Simulation summary

* KCu2S2 (I4/mmm): PET-OMAD, quasi-harmonic to first order (on a structure that the potential relaxed and DFT didn't) Grüneisen γ (300 K, ML potential) 1.14